Simulation summary

* HgBe4Te5 [C2], interstitial H atom (H_i): r2SCAN, against HSE06's band edges EC − ED 1.64 eV, deepest defect transition level, from the nearer of the VBM and CBM 0.74 eV, acceptor CTL w.r.t. VBM 0.74 eV, E_f(H_i⁺, EF = E_VBM) 1.20 eV
* rock-salt ZrN [Fm-3m]: DFT (r2SCAN) mean surface energy of the equilibrium morphology 1.62 J/m2, relative area of the most exposed facet family in the Wulff construction 93 %, flatness of the equilibrium crystal habit 1, elongation ratio of the Wulff shape 1, sphericity of the equilibrium crystal shape 0.82, formation energy at a particle size of 5 nm -1.764 eV atom⁻¹
* Ca24PdSn3O30(O2) [P4mm], (0 0 1) surface plane: DFT (r2SCAN) (remark: may be polar) γ_surf 0.7 J/m2
* KLiO [P4/nmm]: hybrid DFT (HSE06) cell volume per atom 18 Å3/atom
* Hf2TaSe6 [P-31m]: r2SCAN+rVV10 rigidity modulus 27 GPa, modulus of elasticity in tension 66 GPa
* Pd3Cu3Zn2Al4(11-20) slab [P-3m1], slab: large: the study of adsorption in BEEF-vdW (on RPBE's structures) BEEF-vdW ensemble spread of the H* binding energy 0.07 eV, σ(E_ads) of CO from the BEEF-vdW ensemble 0.11 eV, BEEF-vdW ensemble uncertainty in the adsorption energy difference between H and CO 0.11 eV
* BaSr2Sn2O7(0 0 1) slab [P4_2/mnm]: DFT (r2SCAN) γ_surf 0.8 J/m2
* Cs7LiPt4Br8Cl16 [Cmm2]: DFT (r2SCAN) volumetric mass density 4.21 g/cm3, decomposition energy (negative if stable) 21 meV per atom, atomisation energy per atom 3.06 eV atom⁻¹
* Mg7MoInSn7Sb16 [P1]: r2SCAN+rVV10 ΔHf -0.1 eV atom⁻¹
* In2HfN2 [P-3m1]: DFT (r2SCAN) rigidity modulus 27 GPa, modulus of elasticity in tension 68 GPa
* Sc2GaAlO6 [R3m]: HSE06+D3 calculated Eg 5.2 eV
* Y2Bi12ScIrO24 [R-3]: hybrid DFT (HSE06) calculated Eg 3.0 eV
* SnSiI8 [P2_13]: r2SCAN+rVV10 volumetric mass density 4.44 g/cm3, decomposition energy (negative if stable) 2 meV per atom, atomisation energy per atom 2.39 eV atom⁻¹
* ScAlO3 perovskite [Pnma]: DD-RSH-CAM calculated minimum direct energy gap less the fundamental gap with the dielectric-dependent range-separated hybrid DD-RSH-CAM 0.18 eV
* Cu2Al2TeSe3 [C2]: hybrid DFT (HSE06) calculated Eg (direct) 2.12 eV, calculated band-gap energy (incl. SOC) 2.03 eV, volumetric mass density 4.86 g/cm3, decomposition energy (negative if stable) 15 meV per atom
* BiCu3Mg2O6 [C2/m]: the study of doping limits (r2SCAN, against HSE06's band edges) Fermi-level limit for hole doping, measured upward from the top of the valence band -0.03 eV, n-type dopability limit below the conduction-band minimum (CBM) -0.50 eV
* Ba3AlAs3 [Cmce]: r2SCAN+rVV10 volumetric mass density 4.86 g/cm3, decomposition energy (negative if stable) -43 meV per atom, atomisation energy per atom 4.09 eV atom⁻¹; vs experiment: density 4.87 g/cm³ (orthorhombic, 200 K, from X-ray cell)
* Ca5ScS6 [P-3m1]: DFT (r2SCAN) ΔHf -2.4 eV atom⁻¹
* Heusler YPd2Sn(1 1 1) slab: DFT (r2SCAN) work function φ 4.5 eV
* SrLaScHfO6 [Pc]: DFT (r2SCAN) volumetric mass density 6.72 g/cm3, decomposition energy (negative if stable) 7 meV per atom, atomisation energy per atom 7.05 eV atom⁻¹
* TbMg [Pm-3m]: DFT (r2SCAN) rigidity modulus 21 GPa, modulus of elasticity in tension 53 GPa
* Ca4Mg3Zn8Os(CO3)16 [R-3], spin polarization neglected: DFT (r2SCAN) ΔHf -1.8 eV atom⁻¹
* Ca2PdAu [P4/mmm], (110) surface: RPBE (remark: relaxed again to a volume 8% larger than its try's) OH adsorption energy (RPBE) -1.33 eV, H2O adsorption energy (RPBE) -0.53 eV, difference in adsorption energies ΔΔE_ads(OH − H2O) at the RPBE level -0.80 eV
* V7Ge4 [P63/mmc]: DFT (r2SCAN) volumetric mass density 6.89 g/cm3, decomposition energy (negative if stable) 106 meV per atom, atomisation energy per atom 4.70 eV atom⁻¹, electronic density of states at the Fermi level N(EF) 0.55 per eV per atom
* Pt3Cu6Ge [Cmmm]: hybrid DFT (HSE06) calculated Eg 0.0 eV
* Hg6SiSe8 [P-42m]: r2SCAN+rVV10 calculated Eg 0.2 eV
* Ca4HfP2Se3(10-110) slab [R-3m], slab: large: the study of adsorption in HSE06 (starting from r2SCAN+rVV10's structures) HSE06 adsorption energy of CO -0.66 eV
* AgCuMgSiTe3Se [Pc]: r2SCAN+rVV10 volumetric mass density 5.18 g/cm3, decomposition energy (negative if stable) 59 meV per atom, atomisation energy per atom 3.40 eV atom⁻¹
* Sr3Ca4Zn8Os(CO3)16 [R-3]: hybrid DFT (HSE06) calculated Eg 3.0 eV
* Y2Zr5N8 [R-3m]: DFT (r2SCAN) calculated Eg 0.0 eV
* TbScFe2Si4(1 0 0) slab [P2_1/m], spin polarization neglected: DFT (r2SCAN) work function φ 3.4 eV
* Na3NbSe4 [P-42_1c]: hybrid DFT (HSE06) calculated Eg 2.0 eV